Computed values

a-Si2N2O, reaction Si-N + CH3OH → Si-OCH3 + H-N of one molecule with one Si-N bond, at one 1.72 Å bond picked as typical, with the attacked Si bonded to 4 N, and the leaving N to 3 Si at angles of 118° and 128° to the bond
functional: r2SCAN+rVV10
remark: barely checked against measurements; a learned potential made the glass; other bonds change too; probably about 0.2 eV too low, to judge by coupled cluster on molecules; the attacked bond doesn't fully break
transition-state energy (relative to the free gas and the empty glass): 3.31 eV
activation barrier (from the molecule's lowest state beside the bond): 0.66 eV